* near-interface O vacancy with 2 N substituting for 2 adjacent O in model 2 of a-SiO2 on a-InGaZnO4, z = 3.2 Å into amorphous InGaZnO4, with z = 0 at interface 1: HSE (remark: one site in one model) net spin moment (charge state +1) 1 μB, largest Hirshfeld spin of one atom, on N (charge state +1) 0.75 μB
* threefold-coordinated Si atom with one dangling bond and three Si neighbours, near the interface between HfSiO4 and Si(001), d = 0.6 Å into Si, interface 2: lower Si(001)/HfSiO4: HSE (remark: one site in one model) net spin moment (charge state 0) 1 μB, length of the Si atom's shortest bond, to Si (charge state 0) 2.327 Å, intrinsic atomic orbital (IAO) charge of the Si atom (charge state 0) -0.04 e, largest Hirshfeld spin of one atom, on Si (charge state 0) 0.58 μB
* regular O atom (as a self-trapping site) near the interface of amorphous HfO2 on amorphous In3GaZn2O8, distance to interface 2 = 6.2 Å, in a-HfO2, Hf coordination number 2: HSE (remark: one site in one model) net spin moment (charge state 0) 0.00 μB
* Co substitutional at the S site of freestanding single-layer 2H-MoS2: HSE (remark: such sites, shapes and spins missed their lab check) net spin moment (charge +1) 2 μB, distance from the Co atom to its nearest neighbour, Mo (charge +1) 2.63 Å, Bader charge of the Co atom (charge +1) 0.37 e, distance from the Co atom to its nearest neighbour, Mo (charge 0) 2.56 Å, Bader charge of the Co atom (charge 0) 0.36 e, net spin moment (charge -1) 4 μB
* an O vacancy with added 2 H near the interface of orthorhombic Hf0.5Zr0.5O2(100) on amorphous SiO2, 0.3 Å into the orthorhombic Hf0.5Zr0.5O2 from interface 1: HSE (remark: one site in one model) net spin moment (charge state -2) 0.00 μB
* oxygen vacancy after N addition in the near-interface region of Al2O3 (amorphous) on In2O3(001) (bixbyite), at a depth of 4.7 Å from interface 1 in bixbyite In2O3: HSE (remark: one site in one model) net spin moment (charge state +2) 1 μB, length of the N atom's shortest bond, to O (charge state +2) 1.377 Å, intrinsic atomic orbital (IAO) charge of the N atom (charge state +2) -0.36 e, largest Hirshfeld spin of one atom, on N (charge state +2) 0.56 μB
* V_O with added S near the a-Al2O3/a-InGa3Zn2O8 interface, z = 0.3 Å into amorphous InGa3Zn2O8, with z = 0 at interface 1: HSE (remark: one site in one model) net spin moment (charge state 0) 0.00 μB, length of the S atom's shortest bond, to Ga (charge state 0) 2.217 Å, intrinsic atomic orbital (IAO) charge of the S atom (charge state 0) -0.55 e
* As on Se's site in free-standing monolayer InSe: HSE (remark: such sites, shapes and spins missed their lab check) net spin moment (charge +1) 0.0 μB, distance from the As atom to its nearest neighbour, In (charge +1) 2.59 Å, Bader charge of the As atom (charge +1) -0.53 e, net spin moment (charge 0) 1 μB, distance from the As atom to its nearest neighbour, In (charge 0) 2.61 Å, Bader charge of the As atom (charge 0) -0.59 e
* free-standing pristine graphene, in a periodic sheet of 72 atoms: r2SCAN+rVV10 net spin moment 0.00 μB, radius of the widest straight channel through the sheet (to the nuclei) 1.42 Å, out-of-plane buckling 0.02 Å
* interstitial Cu atom in a-SiC:H with 42% H, q = +1 e, averaged over the simulation cells: r²SCAN (remark: the glass is a bond-switching model) net spin moment (at the start of migration) 0 μB, distance from Cu to its nearest atom (at the start of migration) 1.64 Å, strain energy of the glass (at the start of migration) 1.14 eV
* vacant O site near the interface of SiO2 on 4H-SiC (0001) and (000-1), 0.7 Å into the amorphous SiO2 from interface 2, the C face, (000-1), of 4H-SiC against SiO2, at a site bonded to 1 C + 1 Si: HSE (remark: one site in one model) net spin moment (charge state +1) 1 μB, shortest distance across the vacancy, C-Si (charge state +1) 3.46 Å, largest Hirshfeld spin of one atom, on C (charge state +1) 0.59 μB
* S vacancy near the interface of amorphous HfO2 on one-layer WS2, depth 1.5 Å in the WS2 monolayer from interface 2, 3 W neighbours: HSE06+D3(BJ) (remark: one site in one model) net spin moment (charge state 0) 0.00 μB, shortest distance across the vacancy, W-W (charge state 0) 3.03 Å
* an N dangling bond (backed by two Si) with Se in place of the N near the interface of SiO2 on Si3N4, 6.0 Å into the amorphous Si3N4 from interface 2: HSE (remark: one site in one model) net spin moment (charge state +2) 0.00 μB, length of the Se atom's shortest bond, to N (charge state +2) 1.925 Å, intrinsic atomic orbital (IAO) charge of the Se atom (charge state +2) 0.18 e
* a Si dangling bond (backed by two N and one O) with added F near the interface of Si4O5N2 on Si(001), 4.1 Å into the amorphous Si4O5N2 from interface 1: HSE (remark: one site in one model) net spin moment (charge state 0) 0.00 μB, length of the F atom's shortest bond, to Si (charge state 0) 1.597 Å, intrinsic atomic orbital (IAO) charge of the F atom (charge state 0) -0.55 e
* N≡Si3 in place of •Si≡Si3 near the (001) Si/HfO2 interface, d = 0.7 Å into Si, interface 2: lower Si(001)/HfO2: HSE (remark: one site in one model; its depth differs with its charge) net spin moment (charge state -1) 1 μB, length of the N atom's shortest bond, to Si (charge state -1) 1.761 Å, intrinsic atomic orbital (IAO) charge of the N atom (charge state -1) -1.06 e, largest Hirshfeld spin of one atom, on Si (charge state -1) 0.53 μB
* Rh substitutional at the Mo site of freestanding single-layer 2H-MoSe2: HSE (remark: may be a broken-symmetry spin state; such sites, shapes and spins missed their lab check) net spin moment (charge 0) 1 μB, net spin moment (charge -1) 0.0 μB, net spin moment (charge -2) 1 μB
* oxygen vacancy (V_O) in the vicinity of the SiO2/Si(111) interface, distance to interface 2 = 2.2 Å, in a-SiO2, Si coordination number 2: HSE (remark: one site in one model) net spin moment (charge state +2) 0.00 μB, shortest distance across the vacancy, Si-Si (charge state +2) 4.82 Å
* O vacancy with added H near the interface of amorphous Al2O3 on β-Ga2O3(-201), 1.1 Å into the β-Ga2O3 from interface 1: HSE (remark: one site in one model; the passivant doesn't stay bonded at the defect; its depth differs with its charge) net spin moment (charge state +3) 0.00 μB, length of the H atom's shortest bond, to O (charge state +3) 1.068 Å, intrinsic atomic orbital (IAO) charge of the H atom (charge state +3) 0.37 e
* V_O defect in the interface region of a-HfO2 on a-InGa3Zn2O8, layer: amorphous InGa3Zn2O8, distance from interface 1: 5.0 Å, bonded atoms: 2 Ga + 1 Zn: HSE (remark: one site in one model) net spin moment (charge state 0) 0.00 μB, shortest distance across the vacancy, Ga-Ga (charge state 0) 2.89 Å
* Cr substitutional at the Se site of freestanding single-layer 2H-WSe2: HSE (remark: such sites, shapes and spins missed their lab check) net spin moment (charge +1) 5 μB, distance from the Cr atom to its nearest neighbour, W (charge +1) 2.88 Å, Bader charge of the Cr atom (charge +1) 0.68 e, distance from the Cr atom to its nearest neighbour, W (charge 0) 2.73 Å, Bader charge of the Cr atom (charge 0) 0.65 e, distance from the Cr atom to its nearest neighbour, W (charge -1) 2.72 Å
* an O vacancy near the interface of amorphous Al2O3 on amorphous SiO2, 3.1 Å into the amorphous SiO2 from interface 1, at a site bonded to 2 Si: HSE (remark: one site in one model) net spin moment (charge state +1) 1 μB, shortest distance across the vacancy, Si-Si (charge state +1) 4.15 Å, largest Hirshfeld spin of one atom, on Si (charge state +1) 0.67 μB
* As dangling bond (backed by three Ga) with added H near the interface of HfO2 on GaAs(110), d = 0.9 Å into GaAs, measured from interface 1 (HfO2 on the upper (110) face of GaAs): HSE (remark: one site in one model) net spin moment (charge state 0) 0.00 μB
* He/h-BN (one atom on a free-standing monolayer with a single N vacancy), the relaxed defect's two sides differ, and one is called the upper, in its physisorption well on the upper side: RPBE-D3(0) on r2SCAN+rVV10 geometries net spin moment 1 μB
* Si-rich a-SiN:H (13% H) containing one added Ru atom, q = 0, ensemble mean over amorphous models, lowest-energy site in each: r²SCAN (remark: the glass is a bond-switching model) net spin moment 0 μB
* one yttrium atom on an unsupported 1T-phase SnS2 monolayer with one sulfur vacancy on the upper side, in its adsorbed configuration, reached from the upper face: r2SCAN+rVV10 (remark: the spin state depends on the k-mesh) net spin moment 1 μB
* O2 on the nitrogen site in freestanding monolayer h-BN: HSE (remark: such sites, shapes and spins missed their lab check) net spin moment (charge +1) 0.0 μB, net spin moment (charge 0) 1 μB, net spin moment (charge -1) 0.0 μB
* V_O with added N near the a-Al2O3/a-In3GaZn2O8 interface, z = 5.2 Å into amorphous Al2O3, with z = 0 at interface 1: HSE (remark: one site in one model) net spin moment (charge state -1) 0.00 μB, length of the N atom's shortest bond, to Al (charge state -1) 1.801 Å, intrinsic atomic orbital (IAO) charge of the N atom (charge state -1) -1.16 e
* substitutional C on the Se site in freestanding 1T-ZrSe2 monolayer: HSE (remark: such sites, shapes and spins missed their lab check) net spin moment (charge 0) 0.0 μB, distance from the C atom to its nearest neighbour, Se (charge 0) 2.03 Å, Bader charge of the C atom (charge 0) -1.45 e, net spin moment (charge -2) 0.0 μB, distance from the C atom to its nearest neighbour, Zr (charge -2) 2.07 Å, Bader charge of the C atom (charge -2) -1.67 e
* substitutional F on the Se site in freestanding 1T-HfSe2 monolayer: HSE (remark: such sites, shapes and spins missed their lab check) net spin moment (charge +1) 0.0 μB, distance from the F atom to its nearest neighbour, Hf (charge +1) 2.18 Å, Bader charge of the F atom (charge +1) -0.83 e
* free-standing puckered GeS ML with Ge at one S site: HSE (remark: the same atoms are lower as another defect; such sites, shapes and spins missed their lab check) net spin moment (charge +2) 0.0 μB, net spin moment (charge +1) 1 μB, net spin moment (charge 0) 0.0 μB, net spin moment (charge -1) 1 μB, net spin moment (charge -2) 0.0 μB
* an adatom of Sb on free-standing monolayer 1T-PtS2: HSE (remark: such sites, shapes and spins missed their lab check) net spin moment (charge +2) 1 μB, distance from the Sb atom to its nearest neighbour, S (charge +2) 2.53 Å, height of the Sb atom above the sheet's outer atomic plane (charge +2) 1.93 Å, Bader charge of the Sb atom (charge +2) 1.08 e, net spin moment (charge +1) 2 μB, distance from the Sb atom to its nearest neighbour, S (charge +1) 2.47 Å
* defect complex of Sn_Ga and F near the interface of amorphous Al2O3 on amorphous InGaZnO4, z = 6.9 Å into amorphous InGaZnO4, with z = 0 at interface 1: HSE (remark: one site in one model) net spin moment (charge state 0) 0.00 μB